Formula, Space group, System, Theory, Remark, Result
Cu6GaAl, Pmm2, -, DFT (r2SCAN), -, width of the photon-energy range with hyperbolic dispersion 0.00 eV
V2O5, "Pnma, no. 62", -, r2SCAN+rVV10 and r2SCAN, -, m_pol (holes) 6.3 m_e
Ba4SrPt, "Cmcm, no. 63", -, DFT (r2SCAN), -, main component V_zz of the EFG tensor at Sr -0.55 ×10²¹ V/m²; quadrupole asymmetry parameter for strontium 0.38; magnitude of e²qQ/h at the Sr site 4.07 MHz; highest-frequency Sr NQR line 0.670 MHz; main component V_zz of the EFG tensor at Pt -6.20 ×10²¹ V/m²; quadrupole asymmetry parameter for platinum 0.07
Ag2HgGeTe4, "I-4, no. 82", -, r2SCAN+rVV10, -, main component V_zz of the EFG tensor at Hg -2.11 ×10²¹ V/m²; quadrupole asymmetry parameter for mercury 0.00; magnitude of e²qQ/h at the Hg site 19.7 MHz; highest-frequency Hg NQR line 9.87 MHz
Ti2NbIr, "Ama2, no. 40", 193Ir Mössbauer spectroscopy, DFT (r2SCAN), -, Mössbauer quadrupole splitting of iridium 0.51 mm/s; main component V_zz of the EFG tensor at Ir 2.92 ×10²¹ V/m²; quadrupole asymmetry parameter for iridium 0.93
Cs8Au3Br4Cl, "R-3m, no. 166", -, r2SCAN+rVV10, -, main component V_zz of the EFG tensor at Au -0.42 ×10²¹ V/m²; quadrupole asymmetry parameter for gold 0.84; magnitude of e²qQ/h at the Au site 5.50 MHz; highest-frequency Au NQR line 3.06 MHz
Fe2Pt, "Pnma, no. 62", -, r2SCAN + SOC, -, magnetocrystalline anisotropy K 1.38 MJ/m³; magnetocrystalline anisotropy energy 0.17 meV per magnetic atom; anisotropy field 1.9 T
Y3RhPt2Zn2In, "Amm2, no. 38", -, DFT (r2SCAN), -, quadrupole asymmetry parameter for rhodium 0.17; main component V_zz of the EFG tensor at Pt 28.7 ×10²¹ V/m²; quadrupole asymmetry parameter for platinum 0.18
Cs5Au4At, I4/m, 197Au Mössbauer spectrum, DFT (r2SCAN), -, Mössbauer quadrupole splitting of gold 0.08 mm/s; main component V_zz of the EFG tensor at Au 0.74 ×10²¹ V/m²; quadrupole asymmetry parameter for gold 0.42
Zn2Si2As3P, C2, -, DFT (r2SCAN), -, one-dimensional rms displacement of Zn atoms at 0 K 0.046 Å; one-dimensional rms displacement of Si atoms at 0 K 0.048 Å; one-dimensional rms displacement of As atoms at 0 K 0.040 Å; one-dimensional rms displacement of P atoms at 0 K 0.047 Å
Be2SnSiAs4, "I-4, no. 82", H interstitial defect (H_{i}), hybrid DFT (HSE06), -, (1+/1-) thermodynamic transition level above the valence band edge 0.76 eV; (1+/1-) thermodynamic transition level below the conduction band edge 0.55 eV
Ca2IrPtN, "P4/mmm, no. 123", 193Ir Mössbauer spectroscopy, DFT (r2SCAN), -, Mössbauer quadrupole splitting of iridium -9.01 mm/s; main component V_zz of the EFG tensor at Ir -58.4 ×10²¹ V/m²; quadrupole asymmetry parameter for iridium 0.00
RbMgAuS2, "Cmme, no. 67", -, r2SCAN+rVV10, -, main component V_zz of the EFG tensor at Au -53.2 ×10²¹ V/m²; quadrupole asymmetry parameter for gold 0.52; magnitude of e²qQ/h at the Au site 704 MHz; highest-frequency Au NQR line 368 MHz
interface between Mg5Ga2 and BeTe(110), -, -, r2SCAN with HSE06 band edges, this method failed its lab check, hole Schottky barrier 1.13 eV
MnAu6Zn12, "R-3, no. 148", -, DFT (r2SCAN), -, magnitude of e²qQ/h at the Au site 196 MHz; highest-frequency Au NQR line 103 MHz
Zr6VGa2, "P-62m, no. 189", -, r2SCAN + SOC, -, magnetocrystalline anisotropy K -0.013 MJ/m³; magnetocrystalline anisotropy energy -0.016 meV per magnetic atom; spin part of the magnetisation 0.05 T
Ag2HfF6, "P-62m, no. 189", "O substitutional on F (OF), Wyckoff 3f, x = 0.23, y = 0, z = 0, most favourable chemical potentials for this defect", r2SCAN with HSE06 band edges, further charges may be stable, "formation energy (charge 0, Fermi level at VBM) 1.69 eV"
SrMn(CO3)2, R-3, -, r2SCAN + SOC, -, magnetocrystalline anisotropy K 0.0073 MJ/m³; magnetocrystalline anisotropy energy 0.0055 meV per magnetic atom
CrMn2Co3, Cmmm, -, r2SCAN + SOC, -, magnetocrystalline anisotropy K 0.084 MJ/m³; magnetocrystalline anisotropy energy 0.0061 meV per magnetic atom; anisotropy field 0.11 T; magnetic hardness parameter 0.17; upper limit of the energy product 159 kJ/m³
CsAuSe2S, "C2/c, no. 15", -, r2SCAN+rVV10, -, main component V_zz of the EFG tensor at Au -48.6 ×10²¹ V/m²; quadrupole asymmetry parameter for gold 0.07
BaSrMgAsP, "Cmc21, no. 36", -, r2SCAN + SOC, -, "thermopower S (undoped, c direction, 600 K) -20 μV K⁻¹"
CaMg5Au2, "Immm, no. 71", 197Au Mössbauer spectroscopy, DFT (r2SCAN), -, Mössbauer quadrupole splitting of gold -0.95 mm/s; main component V_zz of the EFG tensor at Au -8.70 ×10²¹ V/m²; quadrupole asymmetry parameter for gold 0.42
Y6OsCl10, "P-1, no. 2", -, r2SCAN+rVV10, -, binding energy per atom relative to free atoms (SOC included) 4.94 eV atom⁻¹
Ti2FeIrSb2, "R3m, no. 160", 193Ir Mössbauer spectroscopy, DFT (r2SCAN), -, Mössbauer quadrupole splitting of iridium -0.34 mm/s; main component V_zz of the EFG tensor at Ir -2.19 ×10²¹ V/m²; quadrupole asymmetry parameter for iridium 0.00
DyIr3B2, "P6/mmm, no. 191", 193Ir Mössbauer spectroscopy, DFT (r2SCAN), -, Mössbauer quadrupole splitting of iridium 2.62 mm/s; main component V_zz of the EFG tensor at Ir 16.4 ×10²¹ V/m²; quadrupole asymmetry parameter for iridium 0.47
tetragonal PbTeO3, -, "Sb substitutional on Te (SbTe), growth conditions most conducive to defect formation", r2SCAN with HSE06 band edges, -, "formation energy (charge +2, Fermi level at VBM) -0.10 eV; formation energy (charge +1, Fermi level at VBM) -0.07 eV"
Co3Ir, "Pmmn, no. 59", -, r2SCAN + SOC, -, magnetocrystalline anisotropy K 1.65 MJ/m³; magnetocrystalline anisotropy energy 0.16 meV per magnetic atom; anisotropy field 2.6 T; magnetic hardness parameter 0.90; upper limit of the energy product 510 kJ/m³
CuNb13O33, "C2/m, no. 12", "W substitutional on Nb (WNb), Wyckoff 4i, x = 0.07, y = 0, z = 0.73, growth conditions giving the defect its lowest formation energy", r2SCAN with HSE06 band edges, "further charges may be stable; By its imaginary polar vibration the perfect crystal would distort at 0 K, and these numbers are for the undistorted form", "formation energy (charge +1, Fermi level at VBM) -1.12 eV; formation energy (charge 0, Fermi level at VBM) 0.85 eV"
alpha-Hg2MoO4, "C2/c, no. 15", -, r2SCAN+rVV10, -, main component V_zz of the EFG tensor at Hg -45.4 ×10²¹ V/m²; quadrupole asymmetry parameter for mercury 0.20; magnitude of e²qQ/h at the Hg site 425 MHz; highest-frequency Hg NQR line 214 MHz
Fe3Ga2, "R-3m, no. 166", -, r2SCAN + SOC, -, iron orbital moment m_orb for S ∥ c 0.053 μB; m_L(Fe) with spins along the a direction 0.055 μB
Ca2Hf7O16, R-3, "Al on Hf's site, site 18f at 0.0 0.37 0.89, in the growth that favours it most", r2SCAN with HSE06 band edges, -, "formation energy (charge 0, Fermi level at VBM) 1.79 eV; formation energy (charge -1, Fermi level at VBM) 3.04 eV"
ZnAl2TeSe3, P1, -, r2SCAN+rVV10, -, root mean square displacement (RMSD) of Te along the crystallographic a axis at 298 K 0.099 Å; rms displacement of Te along the b axis at 298 K 0.100 Å; r.m.s. amplitude of thermal vibration of Te along the c-axis at T = 298 K 0.105 Å; root mean square displacement (RMSD) of Se along the crystallographic a axis at 298 K 0.102 Å; rms displacement of Se along the b axis at 298 K 0.102 Å; r.m.s. amplitude of thermal vibration of Se along the c-axis at T = 298 K 0.096 Å